DFT results

With r2SCAN, we obtain for In2RhCa (Cmcm) an interband ε_2 at 3 eV of 11 and an interband ε_2 at 5 eV of 5.8.
Calculations on TiBaNa2O4 (I-42m) with r2SCAN yield an O-site V_zz of 1.05 ×10²¹ V/m², an EFG asymmetry parameter η at the O site of 0.15, an unsigned quadrupole coupling constant (QCC) of O of 0.651 MHz and a highest NQR transition frequency for O of 0.194 MHz.
With r2SCAN, we obtain for Ca2Cu2HfS5 (C2/m) a Cu 3d PDOS per atom integrated over occupied states of 9.7, a barycentre of the filled part of the Cu 3d band referenced to the valence band edge E_v of -2.25 eV, a Hf 5d PDOS per atom integrated over occupied states of 2.7, a S 3p PDOS per atom integrated over occupied states of 5.0 and a barycentre of the filled part of the S 3p band referenced to the valence band edge E_v of -3.63 eV.
Calculations on AlInMnS4 (I-4) with r2SCAN yield a S 3p PDOS per atom integrated over occupied states of 4.8 and a barycentre of the filled part of the S 3p band referenced to the valence band edge E_v of -2.48 eV.